Computed values

According to B3LYP-D4/C-PCM, the second transition state in the aqueous cleavage of the Si-P bond of SiH2(OH)-PH2 (a cluster model of phosphorus-doped silicon) by OH⁻ with N(CH3)4⁺ (3 further explicit waters, etchant at 1 mol/L, its parts already together, associative path; at this point: Si-P breaks) has a Si-P distance (bond to the leaving group) of 3.096 Å and a magnitude of the imaginary frequency of 109 cm-1.